Computed values

formula	space group	case	experiment	theory	remark	surface energy per unit area [J m⁻²]
(10-11)-oriented BiGeSbO6 surface	P312	-	-	r²SCAN	-	0.94
(10-10)-oriented Al7Zn5Os4Dy3 surface	P63/mmc	-	-	r²SCAN	-	1.37
Fe12GeSi8Te3	P4mm	(001) surface	-	r²SCAN	-	0.09
(211)-oriented WNb3B4 surface	Amm2	-	-	r²SCAN	-	3.00
IrSb3	Im-3	(100) surface	-	r2SCAN+rVV10	-	1.28
(010)-oriented Ga2ZnBeAs2Te2 surface	P2221	-	-	r²SCAN	-	0.60
(20-1)-oriented AlPoI surface	P21/c	-	-	r2SCAN+rVV10	-	0.19
(010)-oriented Zr10Lu12GeSiO42 surface	Cm	-	-	r²SCAN	-	1.36
(01-11)-oriented GeSi3O8 surface	P3221	-	-	r²SCAN	-	1.58
(13-5)-oriented Ti2Ni5Mg12O21 surface	C2	-	-	r²SCAN	-	1.06
(211)-oriented Ga4Rh8Sc3Li surface	Pm-3m	-	-	r²SCAN	-	2.05
MgBeS2	Pna21	(320) surface	-	r²SCAN	-	0.57
Cs3CaSn2Br9	Pnma	(011) surface	-	r2SCAN+rVV10	-	0.21
(01-13)-oriented Th2KTe3 surface	P-3m1	-	-	r²SCAN	-	0.47
(010)-oriented kappa-Al2O3 surface	-	-	Al2O3 (phase not stated): mean surface energy 0.905 J/m² (polycrystal)	r²SCAN	-	1.92
(010)-oriented beta-SeO2 surface	-	-	-	r2SCAN+rVV10	-	0.44
(011)-oriented InAs3O9 surface	Pna21	-	-	r²SCAN	-	0.55
(11-1)-oriented Zn8Hg7GdPSe8S7 surface	Cm	-	-	r2SCAN+rVV10	may be polar	0.57
(001)-oriented Nb2MnO3 surface	P4/mmm	-	-	GGA-PBEsol	-	2.07
(110)-oriented VNbTa6P8 surface	Cmm2	-	-	r²SCAN	-	2.37
(01-1)-oriented Mo4Na2O13 surface	P-1	-	-	r²SCAN	perhaps lowered by a distortion	0.41
(110)-oriented NbLi3S4 surface	I41/amd	-	-	r2SCAN+rVV10	-	0.36
chalcopyrite ZnSnP2	I-42d	(103) surface	-	r2SCAN+rVV10	-	1.05
(10-1)-oriented Bi4O5F2 surface	P21	-	-	r²SCAN	-	0.14
(210)-oriented Sn7Cs24As2Te23 surface	P1	-	-	r²SCAN	may be polar	0.20
(102)-oriented L10 PtFe surface	P4/mmm	-	-	r²SCAN	-	2.23
TlGaSe2	I4/mcm	(110) surface	-	r2SCAN+rVV10	may be polar	0.74
CuBe3	P-4m2	(112) surface	-	r²SCAN	-	2.36
(120)-oriented beta-SiB3 surface	-	-	-	r²SCAN	-	2.15
Sc3Ni7B2	P63/mmc	(11-23) surface, no spin	-	GGA-PBEsol	-	2.35
(01-12)-oriented AgTlO2 surface	R-3m	-	-	r²SCAN	-	0.53
NaMo2(PO4)3	R-3c	(10-14) surface	-	r2SCAN+rVV10	-	1.07